First-principles data

Within DFT (PBEsol), the band of the antisymmetric N-C stretch of CH3 bonded to N (one mode per cell) at the reacting site after the step N-H* + SiMe3(NMe2) → N-SiMe2(NMe2)* + CH4 on β-Si<sub>3</sub>N<sub>4</sub>(0001) with 6.0 NH<sub>2</sub>/nm² and 6.0 NH/nm² (1.5 nm² surface cell) (remark: not checked against measurements; the product may have lower forms) is found to have a surface-normal component of the infrared intensity per cell of 3.4 km/mol. The Ti<sub>Al</sub>–Y<sub>Al</sub> pair in aluminum nitride AlN (charge 0, spin 1/2, about Cs symmetry, nucleus: N with 2 Al at 1.84 Å, 1 Ti at 2.01 Å and 1 Y at 2.16 Å, 2.01 Å from the atom with the most spin) was studied in PBEsol on HSE06 geometries, where its isotropic part of the nitrogen-14 hyperfine tensor equals -3.18 MHz, its axial part b of the ¹⁴N hyperfine interaction (A∥ = a<sub>iso</sub> + 2b) equals 1.89 MHz, its C<sub>Q</sub>(¹⁴N) equals -1.25 MHz and its site spin magnetisation (Voronoi-cell integration) equals 0.050 electrons. the intermediate in the aqueous oxidation of the Si-Si bond of SiH(OSiH3)(SiH3)-SiH3 (a cluster model of silicon's native oxide) by peracetic acid with HF (3 further explicit waters, etchant at 1 mol/L, its parts already together, multistep oxidation; at this point: adduct) was studied in ωB97M-V/SMD//B3LYP-D4, where its Si–Si(leaving group) Wiberg bond index equals 0.90, its intrinsic atomic orbital (IAO) charge on the Si center equals 0.77 e and its intrinsic atomic orbital (IAO) charge of the departing silicon equals 0.33 e. Within r2SCAN+rVV10, the ligand transfer F* + Al(C2H5)3 → C2H5* + AlF(C2H5)2, which hands C2H5 to a top Ga atom (originally bonded to 5 F) on GaF<sub>3</sub>(01-12), fivefold site (2.01 nm² supercell) (remark: this method missed its lab check on barriers; a lower path may exist; a more strongly bound state lies off this path) is found to have a largest cumulative energy rise from any state to a later one on the reaction and desorption pathway of 2.29 eV. Within DFT (r2SCAN), polar orthorhombic Hf<sub>0.5</sub>Zr<sub>0.5</sub>O<sub>2</sub> with Ti substituting for 12.5% of the cations (on a (001) polar-phase template at -2% epitaxial strain, in its own energetically favored orientation, one Hf<sub>14</sub>Zr<sub>14</sub>Ti<sub>4</sub>O<sub>64</sub> quasirandom configuration) (remark: not checked against measurements) is found to have a shortest pseudocubic lattice parameter of 4.909 Å, a middle pseudocubic lattice parameter of 5.161 Å and a maximum pseudocubic lattice parameter of 5.285 Å. Os on Sn's site in rutile SnO2 (space group P42/mnm) (net spin 3 μB at charge +1 and 2 μB at charge 0) was studied in HISS (remark: such values missed their lab check), where its ΔE<sub>rel</sub> at q = +1, initial geometry q = 0 equals 0.77 eV, its Huang–Rhys S of the final charge state +1 after a vertical transition at the geometry of charge state 0 equals 15, its effective phonon energy ħΩ in charge state +1, along the +1/0 configuration coordinate equals 44 meV, its ΔE<sub>rel</sub> at q = 0, initial geometry q = +1 equals 0.77 eV, its Huang–Rhys S of the final charge state 0 after a vertical transition at the geometry of charge state +1 equals 15 and its effective phonon energy ħΩ in charge state 0, along the +1/0 configuration coordinate equals 44 meV. the 7-cation-layer α-Al<sub>2</sub>O<sub>3</sub>(0001) slab (corundum, R-3c) in vacuum (indexed on a 4.8 × 4.8 × 13.0 Å cell, 2×2 cell, bare, doped with 2 N for O and 1 O vacancy per 78 Å² cell, dopants in the outermost cation layer) was studied in r2SCAN+rVV10 (remark: not checked against measurements), where its dissolution energy of N from NH<sub>3</sub> with formation of H<sub>2</sub>O equals 4.269 eV per N and its doping-induced change in the vacuum level difference (dopant-side surface minus opposite surface) equals 0.60 eV. the gas-phase silylation reaction GeH<sub>4</sub> + SiH<sub>2</sub>Cl<sub>2</sub> → GeH<sub>3</sub>SiHCl<sub>2</sub> + H<sub>2</sub> was studied in transition-state theory with Eckart tunneling on PBE0-D3(BJ)//ωB97X-D3(BJ) (remark: not checked against measurements), where its log10 of the high-pressure-limit rate constant (cm³ molecule⁻¹ s⁻¹) at 100 °C equals -45.9, its log10 of the high-pressure-limit rate constant (cm³ molecule⁻¹ s⁻¹) at 200 °C equals -39.0, its log10 of the high-pressure-limit rate constant (cm³ molecule⁻¹ s⁻¹) at 300 °C equals -34.4 and its log10 of the high-pressure-limit rate constant (cm³ molecule⁻¹ s⁻¹) at 400 °C equals -31.1.